Calculated properties

| Compound | Space group | System | Functional | Remark | Result |
|---|---|---|---|---|---|
| clean Si(001)-2×1, with one Ga atom in the nearest like top site that isn't bonded to the site | - | reaction GeH4(g) → GeH3* + H* (dissociative adsorption) at the two atoms of one dimer (bare Si and bare Si), 2.36 nm² cell | transition-state theory on RPBE//r²SCAN+rVV10 | r2SCAN+rVV10 missed its lab check on barriers | log10 of the rate of crossing the barrier in s⁻¹ (from the gas at 1 Torr, per free site, 400 °C) -0.4; log10 of the rate of crossing the barrier in s⁻¹ (from the gas at 1 Torr, per free site, 600 °C) 0.4; log10 of the rate of crossing the barrier in s⁻¹ (from the gas at 1 Torr, per free site, 800 °C) 0.9; log10 of the rate of crossing the barrier in s⁻¹ (from the gas at 1 Torr, per free site, 1000 °C) 1.3 |
| amorphous SiO2 with a surface OH density of 4.1 nm⁻² | - | band of the symmetric C-H stretch of CH3 bonded to Si (2 modes per cell) at the reacting site after the step O-H* + SiMe3(NMe2) → O-SiMe2(NMe2)* + CH4, 1.5 nm² cell | rev-vdW-DF2 | such values missed their lab check in r2SCAN+rVV10; one small patch, and a learned potential made the glass; the product may have lower forms | harmonic wavenumber (intensity-weighted mean) 2945 cm-1 |
| amorphous 10:1:1 indium-gallium-zinc oxide | - | O atom (bonded to 4 In; 2.93 Å from the defect) at interstitial H (charge -1; as H on metal; nearest metals In at 1.8 Å, In at 2.1 Å, In at 2.8 Å, In at 2.8 Å and In at 2.8 Å) | r2SCAN | such values missed their lab check; a learned potential made the glass; usually not the lowest form at this charge | quadrupole coupling C_Q of ¹⁷O -1.41 MHz; field-gradient asymmetry η 0.78 |
| gaseous SiHEt | - | name: ethylhydridosilicon | PBE0-D3(BJ)//ωB97X-D3(BJ) | this method's mean absolute error is over its lab check's limit | adiabatic electron affinity 0.88 eV |
| tetragonal Pt5SnP | P4/mmm | r2SCAN structure | LAK + Boltzmann transport with a constant relaxation time | the same calculation in r2SCAN missed its lab check on Hall coefficients for a constant mean free path; the lattice has imaginary phonons at 295 K in one or more functionals; a component's sign depends on the scattering that is assumed | ordinary weak-field Hall coefficient at 295 K (negative if electron-like) (field along a) 1.23 ×10⁻¹⁰ m³/C; ordinary weak-field Hall coefficient at 295 K (negative if electron-like) (field along c) -2.84 ×10⁻¹⁰ m³/C; ordinary weak-field Hall coefficient at 295 K (negative if electron-like) (averaged over directions) -0.129 ×10⁻¹⁰ m³/C |
| Cl at the Σ13 (510)[001] symmetric tilt grain boundary in fcc Cu | - | substituting on the most compressed Cu site, one solute atom per 0.98 nm² | r2SCAN | this method missed its lab check | segregation energy from a substitutional site in bulk Cu (negative if bound) -0.38 eV |
| gas-phase abstraction Ru(C6H6)(chd) + OH → Ru(cyclo[CH2CHCHCHCHCH])(C6H6) + H2O | - | chd: 1,3-cyclohexadiene | ωB97M-V//ωB97X-D3(BJ) | this method missed its lab check on transition metals' reaction enthalpies | reaction enthalpy at 298 K -136.7 kJ/mol; Gibbs energy of reaction at 100 °C and 1 bar -141.0 kJ/mol; Gibbs energy of reaction at 200 °C and 1 bar -142.2 kJ/mol; Gibbs energy of reaction at 300 °C and 1 bar -143.5 kJ/mol; Gibbs energy of reaction at 400 °C and 1 bar -144.8 kJ/mol |
| amorphous In-Ga-Zn oxide (In:Ga:Zn = 3:1:1) | - | defect-free | HSE06 on r²SCAN geometries | such values missed their lab check; a learned potential made the glass | mean size of the quadrupole coupling C_Q of ¹⁷O (mean over 4 quenched samples) 3.43 MHz; mean size of the quadrupole coupling C_Q of ¹⁷O (lowest of 4 quenched samples) 3.22 MHz; mean size of the quadrupole coupling C_Q of ¹⁷O (highest of 4 quenched samples) 3.65 MHz; scatter (1σ) of the mean size of the quadrupole coupling C_Q of ¹⁷O (over 4 quenched samples) 0.18 MHz; mean size of the quadrupole coupling C_Q of ⁶⁷Zn (mean over 4 quenched samples) 22.3 MHz; mean size of the quadrupole coupling C_Q of ⁶⁷Zn (lowest of 4 quenched samples) 19.9 MHz |